Simulation summary

## LuYLa2O6 [R3, No. 146], neutral native lutetium interstitial (Lu(i)), supercell size: 30 atoms
HSE results
computed gap between filled and empty levels: 0.000 eV

## Mg3N2 [Ia-3], Ge substituting for Mg, 1 in 24
HISS results
computed gap between filled and empty levels: 1.645 eV

## TaP [I41md, No. 109], manganese incorporated on the tantalum sublattice (Mn(Ta)), 5.56% Mn substitution
GGA-PBEsol results
remark: doubtful: the moment doesn't fit the electron count, so bands are partly filled on this k-mesh
computed gap between filled and empty levels: 0.000 eV

## Ga7N4P3 [Cm, No. 8], oxygen incorporated on the nitrogen sublattice (O(N)) (site 2 of 4), 1/12 substitution
HSE results
computed gap between filled and empty levels: 0.000 eV